DFT results

Formula	Symmetry	System	Method	Remark	Result
tetragonal La₂AgBi	P4/mmm	neutral La vacancy, 32-atom supercell, elemental reference states	HSE	doubtful: it includes the strain energy of another functional's geometry	formation energy 1.53 eV
VNi	P4/mmm	(110) surface, 8.8 Å film	LDA	-	theoretical Eg 0.00 eV
tetragonal In₅Sn₃	P4/mmm	Pb-for-Sn substitution (site 1 of 2), with 8.33% lead	GGA-PBEsol	doubtful	N(E) within ~0.4 eV of EF 0.467 states/eV per atom
Mg3Pt7	-	(100) film, about 14 Å thick ({110} on the underlying cubic axes)	r²SCAN	-	N(E) within ~0.2 eV of EF 0.607 states/eV per atom
Zr2Ti2Se5Te3	P1	-	HSE12s	-	N(E) within ~0.4 eV of EF 0.182 states/eV per atom
hexagonal VNiGa(112̄0)	P6̄m2	4.1 Å thick film	HSE	doubtful: it includes the strain energy of another functional's geometry	E_surf 1.95 J m⁻²
monoclinic MgCd₄SeTe₄(010)	Cm	6.8 Å thick film	HSE	-	average nearest-neighbor distance 2.712 Å; film thickness t from the outermost nuclear positions 5.006 Å; shortest interatomic contact 2.593 Å
tetragonal Zr₅Ru	P4/mmm	neutral Zr vacancy (site 2 of 3), simulation box of 24 atoms	r²SCAN	-	N(E) within ~0.4 eV of EF 1.092 states/eV per atom
tetragonal TiMnPd₆	P4/mmm	neutral Ti vacancy, simulation box of 32 atoms	r²SCAN	-	N(E) within ~0.4 eV of EF 0.812 states/eV per atom; spin polarization near EF -5.03 %; total spin moment per cell 18.98 μ_B; maximum atom-resolved spin moment 4.193 μ_B
rhombohedral ZrTi₃CrC₅	R3m	-	PBEsol+DMFT	-	largest paramagnetic-state d-shell local moment at long times 0.692 μ_B; maximum short-time (τ = 0) d-shell moment 2.028 μ_B
orthorhombic Zr₂AuB₂(110)	Cmmm	6.1 Å thick film	r²SCAN	-	E_surf 2.63 J m⁻²
hexagonal BaPtZn	P6₃/mmc	-	HSE	doubtful	N(E) within ~0.4 eV of EF 0.322 states/eV per atom
orthorhombic Ba₃Al₂Ge₂	Immm	-	SevenNet-0 (machine-learned potential)	-	isotropic shear modulus μ (Hill approximation) 11.41 GPa; E_VRH 30.28 GPa; Poisson's ratio νH in the Hill approximation 0.326; vL (polycrystal) 3.155 km/s; shear sound speed (polycrystalline) 1.602 km/s; elastic-constant Debye temperature TD 167.3 K
hexagonal ordered In₀.₅Ga₀.₅S	P6₃mc	2D sheet, 1L	HSE06@PBE	doubtful	IP 7.02 eV
trigonal Ni₂H(101̄1)	P3̄m1	9.6 Å thick film	GGA-PBEsol	-	N(E) within ~0.2 eV of EF 1.366 states/eV per atom; spin polarization near EF -61.11 %; maximum atom-resolved spin moment 0.432 μ_B
Ni2CuAl3	P4/mmm	-	r²SCAN	-	cell length a 2.892 Å; c-axis lattice parameter 8.679 Å
monoclinic Ca₂Pt₂In	C2/c	Ni-for-Pt substitution, with 8.33% nickel	HSE	-	N(E) within ~0.4 eV of EF 0.310 states/eV per atom
B2 CaHg	-	-	rev-vdW-DF2	-	N(E) within ~0.2 eV of EF 0.608 states/eV per atom; average Fermi velocity 7.540 10⁵ m/s
hexagonal CePdSb(112̄0)	P6₃/mmc	4.6 Å thick film	GGA-PBEsol	-	E_surf 1.11 J m⁻²
rhombohedral AgSnBi(101̄1)	R3̄m	11.5 Å thick film	HSE	-	N(E) within ~0.2 eV of EF 0.330 states/eV per atom
orthorhombic YInN₂	Pmmm	-	SevenNet-l3i5 (machine-learned potential)	-	volume 14.0 Å³/atom
orthorhombic TiFeP(001)	Pnma	13.4 Å thick film	GGA-PBEsol	-	N(E) within ~0.2 eV of EF 0.816 states/eV per atom; spin polarization near EF -10.56 %; maximum atom-resolved spin moment 1.544 μ_B
monoclinic Ag₂Al₂STe₃	C2	O-for-S substitution, site fraction 1/4	MS0	doubtful: it includes the strain energy of another functional's geometry	substitution energy E_sub -2.10 eV
tetragonal Sc₂ZrGa₂	P4/mbm	-	r²SCAN	-	theoretical Eg 0.00 eV
NiAuSnSb	-	(112̄0) slab, slab thickness of about 10 Å, indexed in the ordered cell, Sn atoms nearest the surface replaced with Pb	LDA	-	workfunction 4.59 eV
Sn2SiGe3	I-4m2	neutral Ge-on-Sn antisite, 30-atom cell	optPBE-vdW	-	N(E) within ~0.4 eV of EF 0.059 states/eV per atom
rhombohedral Sc₃Zr₂N₄(101̄1)	R3̄m	11.0 Å thick film	r²SCAN	-	E_surf 2.68 J m⁻²
orthorhombic Cs₂MgZnAg₂S₄	C222	-	HSE	-	median photon energy of the optical transitions 7.213 eV; energy of mixing ΔE_mix (reference states: CsMgAgS₂ and CsZnAgS₂, both in space group Cmme) -1.722 meV per atom
monoclinic SrPd₃Si	C2/m	Pt-for-Pd substitution (12-fold site), site fraction 1/18	r2SCAN+SOC	doubtful: it includes the strain energy of another functional's geometry	substitution energy E_sub -0.29 eV
tetragonal BaMg₄Ge₃	P4/mmm	neutral Ge vacancy (8-fold site), simulation box of 32 atoms	HSE	-	N(E) within ~0.4 eV of EF 0.190 states/eV per atom
trigonal Ba₂Sr₃Ta₄O₁₅	P3m1	-	SevenNet-l3i5 (machine-learned potential)	doubtful: the cell and its end members may not have kept one structure	energy of mixing ΔE_mix (reference states: Ba₅Ta₄O₁₅ and Sr₅Ta₄O₁₅, both in space group P3̄m1) 4.394 meV per atom
tetragonal TiPd₂(001)	I4/mmm	8.6 Å thick film	HSE	doubtful: it includes the strain energy of another functional's geometry	E_surf 1.74 J m⁻²